First-principles data

At the DFT (r2SCAN) level, CaMgSi₂O₆ (C2/c) shows a bulk modulus K of 88 GPa. As measured, it has a bulk modulus of 114 GPa (diopside, 300 K).
According to DFT (r2SCAN), V₂CrRu₃ (Cmmm) has an ε2 at 3 eV excluding the intraband (Drude) term of 33 and an ε2 at 5 eV excluding the intraband (Drude) term of 12.
At the r2SCAN+rVV10 shifted to the HSE06 gap level, RbPuH2Cl8 (P-1) shows a refractive index in the long-wavelength limit of 1.80, a clamped-ion dielectric permittivity ε(∞) of 3.23, a refractive index n (λ = 589 nm) of 1.90, a long-wavelength Δn of 0.059, a birefringence at a wavelength of 589 nm of 0.091 and an E_onset (direct absorption, α = 1/μm) of 2.56 eV.
According to DFT (r2SCAN), BiScRuO6 (P-31c) has a Vzz at the O nucleus of 8.44 ×10²¹ V/m², a quadrupole asymmetry parameter for oxygen of 0.57, a magnitude of the O quadrupole coupling constant of 5.22 MHz and a max. NQR freq. (O) of 1.48 MHz.
At the r2SCAN+rVV10 level, CsPdH (Cmcm) shows a magnitude of the H quadrupole coupling constant of 0.043 MHz and a max. NQR freq. (H) of 0.039 MHz.
At the DFT (r2SCAN) level, Sc₃Pt₃Zn (Cmcm) shows a free-carrier plasma frequency of 3.40 eV, a r.m.s. Fermi speed of 3.53 ×10⁵ m/s, a resistivity–mean free path product (ρλ) of 17.0 ×10⁻¹⁶ Ω m², a smallest intraband plasma frequency of 1.93 eV, a largest intraband plasma frequency of 5.18 eV and a figure of merit ρλ along the optimal transport axis of 8.20 ×10⁻¹⁶ Ω m².
According to DFT (r2SCAN), Cu₂GeSiAs₄ (I4̄) has a (ρλ)_max (worst transport axis) of 18.7 ×10⁻¹⁶ Ω m².
At the hybrid DFT (HSE06) level, Ho₂Cu₂O₂SeS (P4mm) (remark: 4f levels left out) shows a theoretical bandgap energy of 2.5 eV.
At the DFT (r2SCAN) level, Ti₂Nb₂Ir (I4/mmm) shows a Ti 3d contribution to N(EF) in states per eV per Ti atom of 0.72, a Nb 4d contribution to N(EF) in states per eV per Nb atom of 0.82 and an Ir 5d contribution to N(EF) in states per eV per Ir atom of 0.30.
At the DFT (r2SCAN) level, La₂Pd₄Al₃Sn (P4̄m2) shows a position of the reflectivity dip of 400 nm and a reflectance R(λ_dip) of 30 %.
According to r2SCAN+U, NaTl₂NpCl₆ (C2/m) has an energy above hull (E_hull) of 38 meV atom⁻¹ and a calculated density of 4.80 g cm⁻³.
At the r2SCAN+U level, VO2(M1) (P21/c) shows an average spin moment ms per V site including the moments it induces of 1 μB.
According to r2SCAN+rVV10, Na₂U₂SnSe₆ (C2/m) has a U–Se nearest-neighbor distance of 2.84 Å, a Sn–Se nearest-neighbor distance of 2.99 Å and a Na–Se nearest-neighbor distance of 3.01 Å.
At the r2SCAN + SOC level, C₂₀H₁₁Br₂NO₂ (P1̄) shows a SOC-induced valence-band spin splitting of 0.00 meV, a coefficient α of the SOC-induced valence-band spin splitting of 0.00 eV Å, a CB spin splitting of 0.00 meV and a spin-splitting coefficient αCB of 0.00 eV Å.
At the r2SCAN+rVV10 shifted to the HSE06 gap level, SrHgBr₄ (I4₁/a) shows an E_onset (direct absorption, α = 1/μm) of 3.34 eV, a theoretical onset–gap separation (E_onset − E_gap) of 0.01 eV, an E_onset (direct absorption, α = 10/μm) of 3.71 eV, a linear absorption coefficient (direct transitions, 589 nm) of 0.00 per μm and a maximum theoretical PV efficiency for a 0.5-micrometer-thick absorber (direct absorption only) of 2.0 %.
According to DFT (r2SCAN), Pt₅Au₃ (Cmmm) has a reflectance at 450 nm of 61 %, a reflectance at 550 nm of 70 %, a reflectance at 633 nm of 71 % and a reflectance at 650 nm of 72 %.